Computed values

At the PBEsol level, a P_O center in magnetite (Fe₃O₄) in Fd3̄m, #227 (12.5% P doping) shows a density of states within about 0.4 eV of the Fermi level of 0.828 states/eV per atom, a spin polarisation near the Fermi level of -73.20 %, a net spin moment of the cell of 17 μB and a largest spin moment on one atom of 3.687 μB.
According to PBEsol, the (100) facet of Ca-Ta-Ir compound CaTaIr in P4/nmm, #129 (11.1 Å thin film) has a surface energy of 1.71 J/m2.
According to HSE06, the Ag-Al compound AgAl in C2/m, #12 has a density of states within about 0.4 eV of the Fermi level of 0.214 states/eV per atom.
At the rVV10 level, a Sb_Mg center (site 2 of 2) in Mg₂ZnSn₅O₈ (magnesium zinc tin oxide) in Pmm2, #25 (substitution level 1/4) shows a calculated widest gap near the Fermi level of 1.204 eV and a calculated gap between filled and empty levels of 0.000 eV.
At the HSE06 level, the (100) surface of YRhAu2 in I-4m2 (6.2 Å film) (remark: doubtful: it includes the strain energy of another functional's geometry) shows a surface energy of 1.39 J/m2.
According to LDA, Cd3HgZn2Te6 in P3m1 has a formation energy of -0.30 eV/atom.
According to HSEsol, a (101) surface slab of Rh-Al compound Rh₅Al (around 11 Å thick, {331} surface in the parent cubic setting) has a calculated band gap of 0.00 eV.
At the HSE06 level, a neutral Liᵢ center in Al₅As₄Sb in Imm2, #44 (30-site supercell, all Δμ = 0 relative to the elemental phases) shows a formation energy of 0.56 eV.
At the r2SCAN level, the (101̄1) facet of Nb-Rh compound Nb₇Rh₆ in R3̄m, #166 (8.9 Å thin film) shows a surface energy of 2.63 J/m2.
According to r2SCAN, a Ga_Ti center in ZrTiSe₄ (zirconium titanium selenide) in P2/m, #10 (substitution level 1/4) (remark: doubtful: it includes the strain energy of another functional's geometry) has a substitution energy of 3.35 eV.
According to mBEEF, a neutral v_Ti center in a sheet of Ti₂ZrMoTe₈ (titanium zirconium molybdenum telluride) (24 atoms per supercell) (remark: not the ground state; doubtful) has a net spin moment of the cell of 2.24 μB.
At the vdW-DF2 level, BeTlCl₃ (beryllium thallium chloride) in C2/m, #12 (remark: doubtful: it includes the strain energy of another functional's geometry) shows a formation energy of -1.57 eV/atom.
According to MS2, the (101) facet of tetragonal Fe₂B in I4/mcm, #140 (6.4 Å thin film) has a density of states within about 0.2 eV of the Fermi level of 0.500 states/eV per atom, a spin polarisation near the Fermi level of -15.50 % and a largest spin moment on one atom of 2.607 μB.
According to PBEsol, a N_O center (4-fold site) in BaCoSe₂O₈ in R3̄, #148 (substitution level 1/24) has a substitution energy of 4.06 eV.
At the r2SCAN level, the (110) facet of Ta-Pt-Cu-Zn compound TaPtCuZn in F4̄3m, #216 (8.7 Å thin film) shows a density of states within about 0.2 eV of the Fermi level of 0.614 states/eV per atom.
According to PET-OMat-S (machine-learned potential), the (001) facet of Co-Ni compound Co₂Ni₃ in I4/mmm, #139 (17.5 Å thin film) has a surface energy of 2.31 J/m2.
According to PBEsol, a Bi_V center in TiVO₄ (titanium vanadium oxide) in Pmc2₁, #26 (substitution level 1/4) has a density of states within about 0.4 eV of the Fermi level of 0.184 states/eV per atom, a spin polarisation near the Fermi level of 38.53 %, a net spin moment of the cell of 1.996 μB and a largest spin moment on one atom of 0.623 μB.
At the r2SCAN level, InAl₄PAs₄ in Imm2, #44 shows a lattice constant a of 4.040 Å, a lattice constant b of 4.041 Å and a lattice constant c of 28.66 Å.
At the GFN1-xTB (tight binding) level, an Al_Nb center (site 3 of 3) in 4Ha-NbSe₂ (substitution level 1/12) shows a density of states within about 0.4 eV of the Fermi level of 1.089 states/eV per atom.
At the HSE06 level, a (112̄0) surface slab of PtNiO₂ (platinum nickel oxide) (with a thickness of about 7 Å, orientation given in the ordered crystal's own axes) (remark: not the ground state) shows a magnetic moment of 0.25 μB/atom.
According to HSE06, the (110) facet of Zr-Ru-Ni-In compound ZrRuNiIn in F4̄3m, #216 (4.5 Å thin film) has a density of states within about 0.2 eV of the Fermi level of 0.495 states/eV per atom.
At the PET-MAD-S 1.6 (machine-learned potential) level, Mg5Y in P4/mmm shows a formation energy of -0.05 eV/atom.
At the PBEsol level, AlGeP in P3m1, #156 shows a calculated widest gap near the Fermi level of 0.629 eV and a calculated gap between filled and empty levels of 0.629 eV.
At the PBEsol level, the (100) facet of Zn₂AlNO₂ in Cmc2₁, #36 (9.5 Å thin film) shows a calculated smallest direct gap of 2.016 eV.